copper substituted for rhodium at the coincidence interface of RhAl(110) and oxygen-terminated alpha-quartz SiO₂(0001) (most open Rh site, solute density 1/1.25 nm⁻², coincidence cell 10:6, twist 0°, ε(SiO₂) = 0.9%, -1.1%) was studied in DFT (r2SCAN) (remark: not checked against measurements; an idealized interface, with no sites tried inside the SiO2; the partner has distorted), where its segregation energy relative to a substitutional site in bulk RhAl (negative = favorable segregation) equals -2.85 eV. Within DFT (r2SCAN), Mg substituting for Al at the Σ3 (112)[1-10] symmetric tilt grain boundary in CsCl-type RhAl (substituting on the most open Al site, one solute atom per 0.87 nm²) (remark: not checked against measurements) is found to have a segregation energy relative to a substitutional site in bulk RhAl (negative = favorable segregation) of 0.08 eV.